DFT results

rVV10 predicts that monoclinic SnZrTiS₆ (#8) (+0.8% (001) biaxial strain) has an energy relative to the unstrained structure of 0.758 meV atom⁻¹ and an average in-plane stress (σ_xx + σ_yy)/2 (tensile > 0) of 0.665 GPa.
HSE06 hybrid DFT predicts that rhombohedral SnCdPb₂Te₄ (#160) (-1% axial strain in the [0001] direction) has a calculated band gap E_g of 0.6 eV.